derived from the Boltzmann equation for a metal (on r2SCAN's electron-phonon coupling, with PBEsol's spin-orbit correction) run on fluorite-type AuAl₂, spin-orbit: if heavy finished: thermal conductivity of the electrons at 300 K = 102 W/(m K)
derived from the Boltzmann equation for a metal (on r2SCAN's electron-phonon coupling, with PBEsol's spin-orbit correction) run on OsIr7Al8 (Pm-3m), spin-orbit: if heavy finished: thermal conductivity of the electrons at 300 K = 318 W/(m K)